Calculated properties

r2SCAN with spin-orbit coupling gives InTa2AsSe2 (P-6m2) a r2SCAN mean spin splitting at E_F of 108 meV.
DFT-r2SCAN gives the Pd2Ga2Al (0001) surface (P-3m1) a vacuum work function of 4.6 eV.
a photodiode's simulation (drift-diffusion, with HSE06's gap and AMSET on r2SCAN's bands) predicts that SrAl2O4 (C2) (remark: for evenly absorbed light, since the calculation absorbs none) has a photodiode 3 dB bandwidth of 0.11 GHz and a saturation photocurrent per unit area of 48.9 A/cm².
DFT-r2SCAN predicts that HoNi2Si2 (I4/mmm) has an electrical resistivity due to phonon scattering at 300 K in the direction of highest conductivity, calculated with r²SCAN of 12.06 μΩ cm, a r2SCAN electrical resistivity anisotropy ratio (max/min) of 1.78, a Ziman resistivity ρ_e-ph at T = 77 K (r²SCAN) of 2.41 μΩ cm, a temperature coefficient of the phonon-limited resistivity at 300 K of 0.379 % per K, a Drude relaxation time at 300 K (r2SCAN) of 10.8 fs and a ħω_p (r²SCAN) of 5.15 eV.
r2SCAN+rVV10 predicts that LiCa2Y2AsS4 (C2/m) has an atomic volume of 22 A^3/atom.
DFT-r2SCAN predicts that NiGaO2 (P2_1/m) has a rigidity modulus of 72 GPa and a modulus of elasticity of 190 GPa.
DFT-r2SCAN predicts that In3S4 (P-43m) has a magnetization M of 0.0 μ_B/atom.
r2SCAN+D4 predicts that SbTeBr (Pnma) has a rigidity modulus of 6 GPa and a modulus of elasticity of 16 GPa.
linear response in r2SCAN gives V2MoSi (P42/mmc) (spin-orbit: if heavy) an electron-phonon interaction constant λ of 0.41.
DFT-r2SCAN predicts that ZnSc8Ti9N18 (P4/mmm) has a magnetization M of 0.0 μ_B/atom.
r2SCAN+U, with HSE06's ε∞ gives AlCrV2O8 (C2/m) a highest zone-centre phonon wavenumber with the longitudinal-optical (LO) correction of 1046 cm^-1 and a zero-frequency birefringence of 0.37.
r2SCAN+rVV10 predicts that Tl2Sb3AsO12 (P312) has a compression modulus of 110 GPa.